Simulation summary

In2(CN2)3 in C2/m by r2SCAN+rVV10 -> heat of formation -0.05 eV atom⁻¹
CaRh2Si2 in I4/mmm by PBEsol, harmonic -> PBEsol frequency of the lowest zone-center optical mode (imaginary given as negative) 174 cm^-1, highest Γ-point phonon frequency without LO-TO splitting (PBEsol) 423 cm^-1, lowest cell-doubling zone-boundary phonon frequency from PBEsol (imaginary frequencies given as negative) 86 cm^-1, GGA-PBEsol frequency of the leading phonon instability (negative, 0 if absent) 0 cm^-1, ω<sub>max</sub> (PBEsol phonons) 423 cm^-1, centroid of the PBEsol phonon density of states 239 cm^-1